First-principles data

formula; case; method; remark; ν̃_harm [1/cm]
α-cristobalite SiO2(101) with a single-silanol density of 4.9 nm⁻²; "band of the bend of OH bonded to Ge (the lower in wavenumber of 2 such; one mode per cell) at the reacting site after the step Ge-O-H* + Hf(NMe2)4 → Ge-O-Hf(NMe2)3* + HNMe2 (earlier: GeCl4 binds at O-H and loses Cl as HCl, then H2O replaces the grafted group's Cl with OH, releasing HCl (three times)), supercell cross-section 1.6 nm²"; DFT (PBEsol); "such values missed their lab check in r2SCAN+rVV10; the product may have lower forms"; 1269